elementary step AlF2* → AlF* + F* on D0₂₃-type ZrAl3(110) with Al termination / optB88-vdW//rev-vdW-DF2 (remark: this method puts whole depositions too far uphill) / reaction energy with each species adsorbed separately 0.37 eV
gaseous NbF4(NCO), name: tetrafluoro(isocyanato)niobium / binary-encounter-Bethe (BEB) theory on G0W0 levels//ωB97X-D3(BJ) (remark: not checked against measurements) / total electron-impact ionization cross section at 200 eV 11.5 Å² / total electron-impact ionization cross section at 500 eV 7.54 Å² / total electron-impact ionization cross section at 1000 eV 4.77 Å²
solid V(C8H7F3NO2)3 (C8H7F3NO2 has SMILES Cc1nc(C=C([O-])C(F)(F)F)oc1C), molecular crystal, space group P21/c, 4 formula units per primitive cell / rev-vdW-DF2 / average vanadium–oxygen bond length 1.968 angstrom / average vanadium–nitrogen bond length 2.097 angstrom / intermolecular d_min(N···H) 2.60 angstrom / intermolecular d_min(F···C) 2.98 angstrom / min. intermol. C-C dist. 3.33 angstrom
the reaction AlCpCl2* → AlCpCl* + Cl* on Al/Cu-terminated η2-CuAl(001) (axes b < c < a) / harmonic transition-state theory on r2SCAN+rVV10//rev-vdW-DF2 (remark: the same calculation in rev-vdW-DF2 missed its lab check on barriers) / log10(kf/s⁻¹) at 200 °C 9.5 / log10(kf/s⁻¹) at 300 °C 10.3 / log10(kf/s⁻¹) at 400 °C 10.7 / log10 of the site-normalized backward rate constant in s⁻¹ at unit coverages, 300 °C 12.9 / log10 of the reactive sticking coefficient at 300 °C 0.0
perfect crystal of hcp Ru, pulled normal to (10-15) at 0 K with the lateral lattice held and no shear, in its smallest cell, which allows no slip / RPBE (remark: not checked against measurements) / theoretical tensile strength from the maximum of the normal stress–strain curve 37.7 GPa
oxidation by aqueous H2SO5 of the Si-Si bond at a (100)-like SiHF-Si edge site of the H-terminated Si10 cage model of silicon, nonconcerted oxidation, 3 additional explicit H₂O, 1 M preformed etchant complex / r2SCAN-D4/SMD//B3LYP-D4 (remark: this method missed its lab check; the change with temperature is unreliable) / log10 of the Eyring rate constant per bond (s⁻¹) at 80 °C and 1 M preassociated etchant -0.9 / log10 of the Eyring rate constant per bond (s⁻¹) at 130 °C and 1 M preassociated etchant -0.3
OH/H-terminated Si0.5Ge0.5(100) (OH on Si and H on Ge of each dimer, alternating sides along the row), O atom (in C5H2F6O2; bonded to H and C; donating an H bond to O) of reacted hexafluoroacetylacetone (enol) (inserted into a surface Ge-Si bond), adsorption density 0.82 nm⁻² / HSE06 ΔSCF on r2SCAN+rVV10 geometries (remark: its lab check passed, but had no case like this; one random arrangement of the alloy; other products may be lower) / O 1s core-level binding energy (CLBE, from the surface's pre-adsorption vacuum level, aligned to one measured peak) 537.79 eV
β-Mo2N, clean (001) surface, ordered monolayer of the carboxylic acid C9H18O2 (R-COOH → RCOO* + ½ H2, R = octyl), packing density 5.54 molecules/nm², 1 per supercell / BEEF-vdW on rev-vdW-DF2 geometries (remark: this kind of calculation missed its lab check; r2SCAN+rVV10's magnetism here may be an artefact; such changes were mostly too negative) / ΔWF upon coating -0.81 eV
wurtzite aluminum nitride, (Be_Al–H_i) defect complex, charge -1, spin 1/2, about Cs symmetry, nucleus: Al with 4 N at 1.90 to 1.92 Å and 1 H at 2.05 Å, 2.05 Å from the atom with the most spin / PBEsol on HSE06 geometries (remark: this charge is never the stable one) / ∫(ρ↑ − ρ↓) dV over the atom's Voronoi cell 0.010 electrons
hydroxylated wurtzite ZnO(0001), with 5.6 bridging OH per nm², surface Zn atom (bonded to 4 O; 1.3 Å below the adsorbate-free surface's top heavy atom; one of 2 alike) beside intact adsorbed AlCl3, coverage 0.92 per nm² / r2SCAN on r2SCAN+rVV10 geometries (remark: the slab has an unscreened polarization field; partly dissociated, with a bond stretched by over 18%; at best metastable, as a reacted form is lower; a bond of the surface opens) / ground-state Bader charge of Zn 1.30 e / QTAIM charge of Zn in the presence of the core hole, including the hole's charge 1.86 e
rock-salt magnesium oxide, Fe_Mg, total magnetic moment 4 μB for q = 0 and 3 μB for q = -1 / r2SCAN (remark: such values missed their lab check) / reorganization energy in charge state 0, from the optimized geometry of charge state -1 1.21 eV / Huang–Rhys S of the final charge state 0 after a vertical transition at the geometry of charge state -1 16 / ħω_eff, charge state q = 0, along the 0/-1 configuration coordinate 70 meV / ħω_eff, charge state q = -1, along the 0/-1 configuration coordinate 68 meV / photoluminescence linewidth at 0 K for recombination of a valence-band hole with the defect in charge state -1 0.70 eV
Cl-terminated Si(111) (one Cl per top-layer Si atom), F atom (bonded to Si of the surface; F-surface Si 1.61 Å) of reacted XeF2 (split into Xe (with no bond to the surface) and 2 × F (on Si)), adsorption density 0.87 nm⁻² / r2SCAN on r2SCAN+rVV10 geometries (remark: other products may be lower) / ground-state Bader charge of F -0.85 e / QTAIM charge of F in the presence of the core hole, including the hole's charge -0.06 e / extra electrons in the adsorbate's Bader volumes with the core hole relative to the ground state (overestimate of charge transfer) 0.20
amorphous HfO2 with 6.7 OH/nm², reaction O-Hf(NEtMe)3* + H2O → O-Hf(NEtMe)2(OH)* + HNEtMe (co-reactant's ligand exchange; following O-H* + Hf(NEtMe)4 → O-Hf(NEtMe)3* + HNEtMe; the grafted Hf is bonded to two O and one OH of the surface), 1.19 nm² simulation cell / r2SCAN+rVV10 (remark: one patch of a glass that a learned potential made; the reference surface relaxed to a lower form) / zero-point correction to E_ads before reaction 0.10 eV / ZPE(separated products) − ZPE(separated reactants) 0.11 eV
aqueous cleavage of the Si-O bond of Si(OSiH3)2(O⁻)-OSiH3 (a cluster model of SiO2 in an alkali) by HF, extra explicit waters: 3, etchant: 1 M, mechanism: associative / PBE0-D3(BJ)/SMD//B3LYP-D4 (remark: this method missed its lab check; the change with temperature is unreliable) / common logarithm of the transition-state theory (TST) rate per bond per second in 1 molar etchant at 80 °C 4.6
amorphous In-Zn oxide (In:Zn = 5:1), O atom (bonded to 2 In and 2 Zn; 2.66 Å from the defect) at interstitial H (charge -1; as H on metal; nearest metals In at 1.9 Å, In at 2.0 Å, In at 2.9 Å, Zn at 3.1 Å and Zn at 3.4 Å) / r2SCAN (remark: such values missed their lab check; a learned potential made the glass; usually not the lowest form at this charge) / NQCC C_Q for ¹⁷O -1.88 MHz / asymmetry parameter η of the electric field gradient tensor 0.70
N on O's site in amorphous In-Ga-Zn oxide (In:Ga:Zn = 2:2:1), at an O site originally bonded to Ga at 1.86 Å, Ga at 1.92 Å, In at 2.17 Å / DD-PBE0 (remark: a learned potential made the glass; not checked against measurements, and a related check on crystals missed; one site in one model) / Ec − ε(+/−) 1.36 eV
penetration of atomic fluorine into the silicon-terminated (011) surface of PtSi, axes b < a < c, the most weakly bound atom of an adsorbed layer of 5.1 F atoms/nm² (4 per cell), with the others left on the surface, from its most stable site up to 2.37 Å deep to that 2.37 to 4.73 Å deep / r2SCAN+rVV10 + harmonic transition-state theory on rescaled rev-vdW-DF2 geometries and vibrations (remark: not checked against measurements) / log₁₀[k(200 °C)/s⁻¹] -9.4 / log₁₀[k(300 °C)/s⁻¹] -5.5 / log₁₀[k(400 °C)/s⁻¹] -2.8
amorphous In-Ga-Zn-O (In:Ga:Zn = 10:1:1), metal atom (of those within 4 Å) whose 1s level changes most at an O vacancy (charge +2) / HSE06 on r2SCAN geometries (remark: such values missed their lab check; a learned potential made the glass; some sites aren't minima in HSE06; some sites include a lasting rearrangement of the glass) / site-averaged magnitude of the ⁶⁷Zn NMR quadrupolar coupling C_Q (5 such Zn sites) 31.2 MHz / smallest absolute ⁶⁷Zn quadrupole coupling constant C_Q among 5 sites occupied by Zn 22.2 MHz / ⁶⁷Zn C_Q magnitude (max of 5 Zn sites) 50.9 MHz / site-to-site variation in the absolute ⁶⁷Zn quadrupole coupling constant C_Q (1σ, 5 zinc sites) 11.9 MHz
shorted PbZr0.5Ti0.5O3-based FeCAP (P4mm phase, (001) orientation) with V(001) electrodes, 16 cation planes thick, ending in (Zr,Ti)O2 below and PbO above, ordered alloy, bcc V strained to fit the film, single domain, polarized toward the top interface, planes counted from the interface that the polarization points away from / r2SCAN+rVV10 (remark: not checked against measurements; the electrode is strained by up to 5.3%) / out-of-plane polar off-centering of cations relative to anions in cation plane 1 0.45 angstrom / out-of-plane polar off-centering of cations relative to anions in cation plane 2 0.51 angstrom / out-of-plane polar off-centering of cations relative to anions in cation plane 3 0.38 angstrom / out-of-plane polar off-centering of cations relative to anions in cation plane 4 0.51 angstrom / out-of-plane polar off-centering of cations relative to anions in cation plane 5 0.38 angstrom / out-of-plane polar off-centering of cations relative to anions in cation plane 6 0.51 angstrom
reaction Ir(EtCp)(cod)* + H* → Ir(cod)* + EtCpH* on Ir(211) precovered with 5.5 H per nm², 1.82 nm² cell, EtCpH: 1-ethylcyclopentadiene, cod: 1,5-cyclooctadiene / optB88-vdW//rev-vdW-DF2 (remark: the same calculation in rev-vdW-DF2 missed its lab check on clean surfaces' barriers; an adsorbate's ring lies on the surface, and has nearly left its metal; the barrier may be far too high, as the path may not begin at the reactant's lowest pose; the barrier may be too low, as DFT didn't follow the whole path; only an estimate, as no saddle converged) / E_act vs. separately adsorbed reactants 2.30 eV
o-Hf0.5Zr0.5O2 (Pca2_1) anion-doped with S on 1.56% of the anion sublattice, relaxed lattice parameters and positions (zero stress), one Hf16Zr16O63S SQS, no configurational averaging / r2SCAN+rVV10 (remark: not checked against measurements) / calculated bandgap energy (counting any defect levels) 3.76 eV
amorphous Al2SiO5, reaction Al-O + H2 → Al-H + H-O of one molecule with one Al-O bond, at one 1.7 Å bond picked for a low transition state and for a low product, with the attacked Al bonded to 4 O, and the leaving O to 2 Al at an angle of 126° to the bond / transition-state theory on r2SCAN+rVV10 (remark: not checked against measurements; a learned potential made the glass; other bonds change too; the search is unsure in glasses with a metal; the attacked bond doesn't fully break; no tunnelling or back reaction) / lg k at 400 °C (rate constant k in s⁻¹, reactant molecule already beside the bond) 7.0 / log10 of the reaction rate per bond in s⁻¹ at 400 °C, in equilibrium with the gas at 1 bar 1.0 / lg k at 900 °C (rate constant k in s⁻¹, reactant molecule already beside the bond) 9.2 / log10 of the reaction rate per bond in s⁻¹ at 900 °C, in equilibrium with the gas at 1 bar 3.5
rock-salt tantalum carbide (space group Fm-3m), P_Ta / RPBE (remark: not checked against measurements) / diagonal component of the isotropic elastic dipole tensor, P11 = P22 = P33 (positive for lattice expansion) -6.0 eV
dissociation of adsorbed SiH3Cl into adsorbed SiH2Cl and adsorbed H on Si-terminated MnP-type RhSi(011) (axes b < a < c) precovered with 12.6 Si atoms/nm², periodic surface cell of 1.58 square nanometres / rev-vdW-DF2 (remark: this method missed its lab check on clean surfaces' barriers; the search may have missed a lower arrangement of the layer; it binds differently on the clean surface) / difference in gas-referenced transition-state energy between the covered and clean surfaces (covered − clean) 0.47 eV